Simulation summary

Crystal; Case; Theory; Remark; Result
near-interface Al_Zr in an a-ZrO2/a-Al2O3 stack; 1.3 Å from interface 1 in a-ZrO2, coordinated by 7 O; hybrid DFT (HSE06); "one site in one model; a metastable level; involves a charge at which the stack's own anions bond to each other; not converged with the cell's size; this method missed its lab check"; "Fermi level above the amorphous ZrO2 VBM at which charge states +1 and 0 have equal formation energy 2.45 eV; trap level (+1/0) below EC of a-ZrO2 2.61 eV; Fermi level above the amorphous Al2O3 VBM at which charge states +1 and 0 have equal formation energy 2.50 eV; trap level (+1/0) below EC of a-Al2O3 2.94 eV"
V_O with added F near the a-ZrO2/a-SiO2 interface; 0.3 Å deep in a-ZrO2, measured from interface 1; hybrid DFT (HSE06); "one site in one model; the glass itself may hold the carrier; this method missed its lab check"; "Fermi level above the amorphous ZrO2 VBM at which charge states +1 and 0 have equal formation energy 4.63 eV; Fermi level above the amorphous ZrO2 VBM at which charge states 0 and -1 have equal formation energy 4.79 eV"